Calculated properties

At the HISS level, P on Si's site with added H near the interface of SiO2 on Si(001) (7.8 Å into the Si from interface 1) (remark: one site in one model; the passivant doesn't stay bonded at the defect; the same calculation in HSE06 missed its lab check) shows a (+2/0) charge transition level above the Si VBM of 0.48 eV.

According to r2SCAN, a gold-for-silicon substitution in 3C-SiC (total magnetic moment 2 μB for q = +1 and 3 μB for q = 0) has a configuration coordinate displacement ΔQ for the +1/0 transition of 0.59 amu^½ Å and a maximum ionic displacement between the +1 and 0 charge states of 0.04 Å.

According to detailed balance with unit sticking on optB88-vdW//rev-vdW-DF2, the Al(N(CH3)2)2(Me-amd) adsorbate on the (Al,Ni)-terminated NiAl(110) slab (Me-amd: N,N'-dimethylacetamidinate) (remark: the same calculation in rev-vdW-DF2 missed its lab check on binding energies) has a desorption rate constant at 200 °C, log10(k/s⁻¹) of -1.6 and a desorption rate constant at 300 °C, log10(k/s⁻¹) of 2.8.

According to DD-PBE0 on HSE06 geometries, a copper–nitrogen defect pair (Cu_{i}–N_{O}) in monoclinic HfO2 (charge +1, spin 1/2, on the O site with 3 Hf at a mean 2.08 Å, about C1 symmetry, nucleus: Hf with 6 O at 2.05 to 2.23 Å and 1 N at 2.14 Å, 2.9 Å from the atom with the most spin) has a ∫(ρ↑ − ρ↓) dV over the atom's Voronoi cell of -0.004 electrons.

At the r2SCAN ΔSCF on r2SCAN+rVV10 geometries level, a C atom (in a molecule with no bond to the surface; bonded to 2 H, C and Ga; one of 3 alike) of intact adsorbed GaEt3 on bare Rh(111) (coverage 1.01 per nm²) (remark: not checked against measurements; at best metastable, as a reacted form is lower; a charge-transfer final state, so the main line may lie higher) shows a core-level C 1s binding-energy shift (relative to C bonded to 2 H, C and Ga in gaseous GaEt3, after adding the adsorbate-free surface's work function) of -0.76 eV and a final-state (screening) part of the C 1s shift (relative to C bonded to 2 H, C and Ga in gaseous GaEt3, after adding the adsorbate-free surface's work function) of -2.55 eV.

At the r2SCAN level, an O atom (bonded to 2 In and 2 Zn; 3.58 Å from the defect) at an O vacancy with one H 2.1 Å away (charge -1; as H on metal; the missing O was bonded to 1 In and 3 Zn; the metals nearest to the vacant site are Zn at 1.6 Å, Zn at 1.9 Å, In at 2.0 Å, Zn at 2.7 Å and Zn at 3.3 Å) in amorphous In-Ga-Zn-O (In:Ga:Zn = 3:1:1) (remark: not checked against measurements; a learned potential made the glass; it may ionize in a larger cell; metals trap two of the electrons, and in HSE06 such forms are almost never as stable as charge +1; without the cell's charged background, about 0.2 eV higher per unit of positive charge; with the core hole its sign may differ) shows an O 1s binding energy shift in the initial-state approximation, relative to the O mean in the pristine film of 0.07 eV and an initial-state O 1s core-level binding energy shift relative to the same atom in the defect-free structure of 0.05 eV.

At the r2SCAN ΔSCF on r2SCAN+rVV10 geometries level, a surface Ir atom (bonded to 9 Ir, and to N of the adsorbate; 1.1 Å below the adsorbate-free surface's top heavy atom) beside reacted SiH3(NMe2) (split into C2H7NSi (on Ir and O), H (on Ir) and OH (with O from the slab, with no bond to the surface)) on (2×2) phase of fcc-site O on Ir(111) at 1/4 ML coverage (surface coverage 0.98 nm⁻²) (remark: its lab check passed, but had no case like this; other products may be lower) shows a binding energy of the Ir 4f7/2 photoemission line (zero at the Fermi level, calibrated using one measured line) of 60.77 eV, an Ir 4f7/2 core-level shift with respect to the substrate line of -0.04 eV, an initial-state term of ΔEB(Ir 4f7/2) relative to the substrate line of -0.13 eV and a final-state contribution to the Ir 4f7/2 core-level shift relative to the substrate peak of 0.09 eV.

At the LAK + Landauer transport level, the Mo-terminated A15 Mo3Si(001) / 7 F atoms per nm² / Mo2Si-terminated A15 Mo3Si(001) junction (listed from the bottom up, close-packed rows parallel) (remark: the same calculation in r2SCAN missed its lab check on sharp joins of pure metals; an idealized interface; may not be converged; a lower structure may exist) shows an AR of 2.00 fΩ m², a mean probability of electron backscattering at the interface of 62.1 % and a Landauer–Büttiker conductance per unit area of 0.3103 ×10¹⁵ S/m².

According to r2SCAN ΔSCF, Mg on Si's site next to Si on N's site in beta-Si3N4 (P63/m) (charge +1, on the N site with 3 Si at 1.73 Å, atom: N with 3 Si at 1.75 to 1.88 Å and 1 Mg at 2.20 Å, 1.9 Å from the defect) (remark: such values missed their lab check) has a nitrogen 1s core-electron binding energy minus its value at the same site in the defect-free lattice of 0.32 eV, a N 1s BE shift referenced to the mean over N sites in the pristine host of 0.42 eV, a N 1s initial-state CLS vs. the equivalent site in defect-free bulk of 0.64 eV and a final-state contribution to the N 1s core-level shift relative to the same site in the perfect crystal of -0.32 eV.

According to r2SCAN+rVV10, the reaction O-H* + O-Zr(NEt2)3* → (O)2Zr(NEt2)2* + HNEt2 (later ligand exchange; following O-H* + Zr(NEt2)4 → O-Zr(NEt2)3* + HNEt2; the grafted Zr is bonded to two O of the surface) on hydroxylated m-ZrO2(-111) surface with 4.5 nm⁻² of bridging OH (computational cell spanning 1.33 nm^2) (remark: other bonds change too) has a ZPE change from reactants to separated products of 0.02 eV.

At the optB88-vdW//rev-vdW-DF2 level, the reaction SiH2Cl2* → SiH2Cl* + Cl* on Co/Si-terminated CoSi(100) precovered with 1.9 (EtCp) per nm² (periodic surface cell of 1.56 square nanometres) (remark: the same calculation in rev-vdW-DF2 missed its lab check on clean surfaces' barriers; the barrier may be too high, as the path starts above the reactants' lowest state) shows an Ea,rev (from separately adsorbed products) of 0.70 eV and an Ea,app (from the gas-phase reactant) of -1.10 eV.

At the LC-ωPBE-D3(BJ)/SMD//B3LYP-D4 level, Ti–O scission in TiO2 by NH2OH(aq) (attacking atom: O, cluster model: Ti(OH)3-OTi(OH)3) (3 additional explicit H₂O, etchant at 1 mol L⁻¹, path starting with binding of the new group at the metal center) (remark: this method missed its lab check; the metal has fewer neighbors than in many solids, so may react far more easily than its film; the metal may hold too few waters; ωB97M-V's barriers on metals are below measured ones; forms with a further bridge, which can be much lower, were left out) shows an effective activation Gibbs energy at 25 °C (maximum rise above the lowest preceding minimum, reactants included) of 32.2 kJ mol⁻¹ and a log10(k_Eyring/s⁻¹) per bond at 25 °C with 1 mol/L etchant of 7.2.

At the optB88-vdW on rev-vdW-DF2 geometries level, an ordered monolayer of the phosphonic acid C10H6F17O3P (R-PO(OH)2 → RPO3H* + H*, R = 1H,1H,2H,2H-perfluorodecyl, H* on a surface anion) on pristine α-Al2O3(1-102) (2.05 molecules per square nanometre, with 1 in the computational cell) (remark: this kind of calculation missed its lab check; such changes were mostly too negative) shows a ΔΦ (vacuum level shift, no band bending) of 0.61 eV.

At the HSE06 level, a copper-for-magnesium substitution in MgZnO2 (Pmc21) (alloy with ordered site occupancies) (remark: this method missed its lab check) shows a most positive stable charge state of 1 e and a lowest stable net charge of -1 e.

According to rev-vdW-DF2, vanadium on Ti's site in free-standing monolayer TiS3 (remark: not checked against measurements) has a formation energy when neutral (from bcc V and hcp Ti) of 1.48 eV.

At the r2SCAN+rVV10 level, initially bare TiN(100), after adsorbing 1.4 S per nm² (0.71 nm² cell) (remark: a rebuilt layer, which a real surface needn't reach) shows a surface work function of 4.66 eV and a modification-induced work function change, ΔΦ of 1.86 eV.